Simulation summary

* amorphous indium gallium oxide with an atomic In:Ga ratio of 2:1, O atom (bonded to 2 In and 2 Ga; 3.40 Å from the defect) at an O vacancy (charge 0; the missing O was bonded to 2 In and 1 Ga; nearest metals Ga at 1.6 Å, In at 2.0 Å, In at 2.6 Å, In at 3.1 Å and In at 3.4 Å): HSE06 on r²SCAN geometries (remark: such values missed their lab check; a learned potential made the glass) ¹⁷O NMR quadrupolar coupling parameter C_Q 2.44 MHz
* amorphous gallium zinc oxide with an atomic Ga:Zn ratio of 1:1, O atom (bonded to 2 Ga and 1 Zn; 3.17 Å from the defect) at an O vacancy holding one H (charge -1; as H on metal; the missing O was bonded to 2 Ga and 1 Zn; nearest metals Zn at 1.7 Å, Ga at 1.7 Å, Ga at 2.1 Å, Zn at 3.4 Å and Ga at 3.5 Å): r2SCAN (remark: such values missed their lab check; a learned potential made the glass; metals trap two of the electrons) ¹⁷O NMR quadrupolar coupling parameter C_Q 5.47 MHz, quadrupolar asymmetry 0.59